## palladium cluster (n = 2) on a bare NiAl(110) substrate, best structure from the search, no reaction with the substrate
RPBE results
remark: the same calculation in r2SCAN+rVV10 missed its lab check; this method wrongly makes the bulk metal magnetic
energy per atom relative to the bulk metal: -0.14 eV

## hydroxylated α-cristobalite SiO2(101) (single silanols, 4.9 OH/nm²), band of the bend of OH bonded to Si (mixed with the symmetric Si-O stretch of OH bonded to Si; the 3rd highest in wavenumber of 3 such; one mode per cell) at the reacting site after the step Si-O-H* + HfCl4 → Si-O-HfCl3* + HCl (earlier: SiCl4 binds at O-H and loses Cl as HCl, then H2O replaces the grafted group's Cl with OH, releasing HCl (three times)), cell covering 1.6 square nanometres
r2SCAN+rVV10 results
remark: not checked against measurements; the product may have lower forms
infrared intensity (per cell, field normal to the surface): 5.4 km/mol

## reaction IrCp(CO)2* + O* → Ir(cyclo[CCHCHCHCH])(CO)2* + OH* on Ir(100)
RPBE//rev-vdW-DF2 results
remark: an adsorbate's ring lies on the surface, and has nearly left its metal
activation barrier from the separately adsorbed reactants: 1.54 eV

## indium monophosphide, C_P–C_P, charge +1, spin 1/2, about Cs symmetry, nucleus: C with 1 C at 1.26 Å and 1 In at 2.35 Å, part of the defect, 4.14 Å from the atom with the most spin
DD-PBE0 on HSE06 geometries results
remark: this charge is never the stable one
isotropic ¹³C hyperfine coupling a: -3.37 MHz
axial ¹³C hyperfine coupling b (A∥ = a + 2b): 0.11 MHz
net spin on the atom (in its Voronoi cell): 0.000 electrons

## beta-gallium sesquioxide (space group C2/m, #12), Rh_Ga, 6-fold O-coordinated Ga site, mean distance 2.00 Å, total magnetic moment 2 μB for q = +2 and 1 μB for q = +1
DD-r2SCAN results
remark: such values missed their lab check
vertical emission energy if radiative (electron capture at charge +2): 3.93 eV
vertical photoionization energy (electron release from charge +1): 5.46 eV

## nickel disilicide (space group Fm-3m, #225), one H atom captured by the Si monovacancy, 1 Ni and 1 Si around the hydrogen atom
PBEsol on rescaled r2SCAN geometries results
remark: not checked against measurements
binding energy of interstitial H to the vacancy (positive if they attract, without zero-point energy): 1.01 eV
binding energy of interstitial H to the vacancy (positive if they attract, with zero-point energy from r2SCAN): 0.96 eV

## low-density amorphous structure of InGaZnO4 at 4.75 grams per cubic centimetre, O atom (bonded to 2 In and 2 Zn; to 2 In and 1 Zn without the defect; 3.04 Å from the defect) at two interstitial H from a split H2 (charge 0; as one H on metal and a hydroxyl; the metals nearest to either H are Zn at 1.6 Å, Ga at 2.5 Å, Zn at 2.5 Å, Ga at 3.2 Å and In at 3.7 Å)
LAK on r2SCAN geometries results
remark: such values missed their lab check; a learned potential made the glass; the sign means little, as η is near 1
quadrupole coupling C_Q of ¹⁷O: -2.10 MHz

## bare w-ZnO(10-10), C atom (in C9H17N2Zr; bonded to 3 H and N; one of 4 alike) of the adsorbed product of the step ZrCp(NMe2)3 → Zr(C5H5)(NMe2)2* + NMe2*, coverage 0.75 × 10¹⁴ cm⁻²
HSE06 ΔSCF on r2SCAN+rVV10 geometries results
remark: its lab check passed, but had no case like this; the product may have lower forms
core-level C 1s binding energy (from the vacuum level of the adsorbate-free surface, calibrated to one measured line): 290.75 eV

## amorphous In-Ga-Zn-O (In:Ga:Zn = 2:1:1), In atom (neighbours O at 2.08, 2.13, 2.32, 2.37 and 2.49 Å; H at 1.77 Å; nearest metal In at 3.27 Å; 1.77 Å from the defect) at an O vacancy with one H 2.6 Å away (charge -1; as H on metal; the missing O was bonded to 3 In; the metals nearest to the vacant site are In at 1.7 Å, In at 1.8 Å, In at 2.3 Å, In at 3.1 Å and Ga at 3.4 Å)
HSE06 on r2SCAN geometries results
remark: such values missed their lab check, which had only other elements; a learned potential made the glass; it may ionize in a larger cell; metals trap two of the electrons, and in HSE06 such forms are almost never as stable as charge +1
quadrupole coupling C_Q of ¹¹⁵In: -379 MHz
field-gradient asymmetry η: 0.58

## amorphous In-Ga-Zn-O (In:Ga:Zn = 1:4:1), O atom (bonded to 2 Ga and 1 Zn; 2.75 Å from the defect) at interstitial H (charge -1; as H on metal; nearest metals In at 1.7 Å, Ga at 2.6 Å, In at 2.7 Å, Ga at 2.8 Å and Zn at 2.8 Å)
DFT-r2SCAN results
remark: not checked against measurements; a learned potential made the glass; usually not the lowest form at this charge; without the cell's charged background, about 0.2 eV higher per unit of positive charge; with the core hole its sign may differ
initial-state O 1s binding-energy shift (relative to its element's mean in the defect-free film): 0.31 eV
initial-state O 1s binding-energy shift (relative to the same atom without the defect): -0.15 eV

## bixbyite diindium trioxide, Ca_In, 6-fold O-coordinated In site, mean distance 2.18 Å, total magnetic moment 2 μB for q = +1 and 1 μB for q = 0
DD-r2SCAN results
remark: the same atoms are lower as another defect; from an extrapolated curve; such values missed their lab check
relaxation energy (charge +1, from the geometry of charge 0): 0.94 eV
Huang Rhys factor (charge +1, from the geometry of charge 0): 32

## baddeleyite-type hafnium(IV) oxide, Mg_Hf–S_O, ground-state configuration in each charge state
DFT-HSE06 results
remark: not checked against measurements
change in formation energy at a hydrostatic volume change of -1.5% (charge 0): 163 meV
change in formation energy at a hydrostatic volume change of +1.5% (charge 0): -140 meV
change in formation energy at -2% biaxial strain in the (001) plane (charge 0): 302 meV
change in formation energy at +2% biaxial strain in the (001) plane (charge 0): -352 meV
change in formation energy at +1% strain under uniaxial stress along [100] (charge 0): -140 meV